First-principles data

ZrSHCl (space group R3m) by rev-vdW-DF2 → CBM effective mass 0.94 m₀
titanium tantalum antimonide (TiTaSb) (space group I4/mmm) by vdW-DF-cx → electronic density of states near the Fermi level (within about 0.2 eV) 0.630 states/eV per atom
hafnium titanium carbide (Hf$_2$Ti$_6$C$_5$) (space group Cm), neutral vacant C site (VC) (site 1 of 4), pure-element reservoirs, 26-atom supercell by SG4 (remark: doubtful: it includes the strain energy of another functional's geometry) → formation enthalpy 3.02 eV
Sr$_4$Ru$_2$CoNiSi$_4$ (space group I$\bar{4}$2m) by DFT (r2SCAN) → calculated density 4.485 g/cm3, mean distance to the closest neighbouring atom 2.603 angstrom, unit-cell parameter a 5.706 angstrom, lattice constant c 17.80 angstrom, mean separation ⟨d⟩ between cobalt and its 4 closest neighbors 2.282 angstrom, mean separation ⟨d⟩ between nickel and its 4 closest neighbors 2.364 angstrom
manganese(II) nitride (space group I4/mmm), Ca-for-Mn substitution (CaMn) (5-fold site), substituted fraction x = 1/24 by DFT (PBEsol) → substitution energy E$_{sub}$ 0.09 eV
calcium palladium nitride (Ca$_4$Pd$_2$N) (space group I4/mmm), (1 0 0) surface plane, 11.7 Å thin film by rev-vdW-DF2 → vacuum work function 2.93 eV
tritin tetroxide (space group P2$_1$/c) by DFT-LDA → formation energy -1.72 eV/atom
V-Ag compound V$_3$Ag$_2$ (space group I4/mmm), (1 1 0) surface plane, 8.5 Å thin film by hybrid DFT (HSE06) (remark: doubtful: it includes the strain energy of another functional's geometry) → surface energy 1.70 J m⁻²
Ta-Ru-Pt compound Ta$_2$RuPt (space group I4/mmm), Mo-for-Ru substitution (MoRu), substituted fraction x = 1/8 by DFT (PBEsol) → electronic density of states near the Fermi level (within about 0.4 eV) 0.763 states/eV per atom
Rh5CoAl4 (space group P4/mmm), (110) surface, 8.3 Å film by PET-OMat-S (machine-learned potential) → surface energy 1.81 J m⁻²
barium hafnium nitride (BaHfN$_2$) (space group P4/nmm), In-for-Hf substitution (InHf), substituted fraction x = 1/8 by DFT (r2SCAN) (remark: doubtful: the moment doesn't fit the electron count, so bands are partly filled on this k-mesh) → total spin moment per cell 0.704 μB, maximum local spin moment 0.201 μB
GaAl2P3 (space group P63mc), neutral P vacancy (next to 4 Al), 36-atom cell by DFT (r2SCAN) → average outward displacement of the defect's nearest neighbors -0.214 angstrom, largest displacement of a host atom 0.332 angstrom
MAX-phase V$_2$GaC, Y-for-vanadium substitution (Y$_{\mathrm{V}}$), 25% Y doping by WC (remark: doubtful: the average over energy may be far from the value at the Fermi level itself, and can even change the other way) → electronic density of states near the Fermi level (within about 0.4 eV) 0.585 states/eV per atom
tin germanide (SnGe$_3$) (space group R$\bar{3}$m), Si-for-Sn substitution (SiSn), substituted fraction x = 1/8 by hybrid DFT (HSE06) (remark: doubtful: it includes the strain energy of another functional's geometry) → substitution energy E$_{sub}$ 0.04 eV
Ta3Mo2 (space group P4/mmm), neutral Mo vacancy (site 2 of 2), 40-atom cell by DFT (r2SCAN) → electronic density of states near the Fermi level (within about 0.4 eV) 0.876 states/eV per atom
Hf2AsP (space group R3m), (11-20) surface, 5.5 Å film by r²SCAN+SOC → electronic density of states near the Fermi level (within about 0.2 eV) 0.419 states/eV per atom
Pt2S2SeTe (space group P2/m), neutral S-on-Te antisite, 24-atom cell, from the pure elements by hybrid DFT (HSE06) (remark: doubtful: it includes the strain energy of another functional's geometry) → formation enthalpy -0.13 eV
Ba-La-Ag compound Ba$_3$LaAg$_4$ (space group P4/mmm) by DFT (PBEsol) → calculated band-gap energy 0.00 eV
Mg$_5$BeS$_3$Te$_3$ (space group Cm) by DFT (r2SCAN) → formation energy -1.22 eV/atom
Ag$_2$TeI$_4$ (space group I4/m), (1 0 0) surface plane, 12.0 Å thin film by DFT (r2SCAN) → ionization energy 6.28 eV
Ta2MoMn (space group P4/mmm) by DFT (PBEsol) → electronic density of states near the Fermi level (within about 0.4 eV) 0.634 states/eV per atom
calcium tin phosphide (Ca$_4$SnP) (space group P4/mmm), neutral Ca-on-Sn antisite defect (CaSn), supercell size: 24 atoms by DFT (r2SCAN) → electronic density of states near the Fermi level (within about 0.4 eV) 0.541 states/eV per atom
KLiHgF6 (space group P312), neutral He interstitial, 27-atom cell by MS-PBEl (remark: doubtful: the average over energy may be far from the value at the Fermi level itself, and can even change the other way) → electronic density of states near the Fermi level (within about 0.4 eV) 0.588 states/eV per atom
Nb2WS4Se2 (space group Cm) by HISS+SOC → electronic density of states near the Fermi level (within about 0.2 eV) 0.455 states/eV per atom
W$_2$S$_3$Se (space group P2$_1$/m) by vdW-DF (remark: doubtful: it includes the strain energy of another functional's geometry) → formation energy -0.74 eV/atom
RbIn4I5 (space group I4/m), (110) surface, 7.7 Å film by r²SCAN+SOC → ionization energy 5.36 eV
beryllium cadmium zinc sulfide (Be$_2$Cd$_2$Zn$_3$S$_7$) (space group Cm), Al-for-Zn substitution (AlZn) (site 3 of 3), substituted fraction x = 1/6 by DFT (PBEsol) → calculated energy separation between the highest filled and lowest empty states 0.000 eV
Ti-Pt-Au compound TiPt$_4$Au$_4$ (space group Cm) by DFT (r2SCAN) → electronic density of states near the Fermi level (within about 0.4 eV) 0.375 states/eV per atom, alloy formation enthalpy from the I4/mmm parent compounds TiPt$_8$ and TiAu$_8$ -16.61 meV per atom
Sr$_2$H$_3$B$_5$O$_{11}$ (space group C2), neutral vacant H site (VH) (1-fold site), supercell size: 42 atoms by DFT (PBEsol) (remark: doubtful: the cell isn't fully relaxed) → total spin moment per cell 1 μB, maximum local spin moment 0.321 μB
silver manganese selenide (AgMnSe$_2$) (space group R3m) by hybrid DFT (HSE06) (remark: not the ground state) → electronic density of states near the Fermi level (within about 0.4 eV) 0.285 states/eV per atom, DOS spin polarization near E$_F$ 98.74 %, maximum local spin moment 4.177 μB
NiAlNO (space group P4/nmm), (1 0 1) surface plane, 9.4 Å thin film by DFT-LDA → vacuum work function 4.42 eV
ytterbium palladium silicide (YbPd$_2$Si) (space group Pnma) by optPBE-vdW (remark: doubtful: it includes the strain energy of another functional's geometry) → formation energy -0.88 eV/atom